gaseous VCpF⁻ (quintet, anion of: (cyclopentadienyl)fluorovanadium) was studied in PBE0-D3(BJ)//ωB97X-D3(BJ) (remark: the singlet is spin-contaminated, so the true gap may differ much; a ground state's spin is unsure; the ion is at best metastable), where its electronic energy of the singlet relative to the quintet equals 0.61 eV.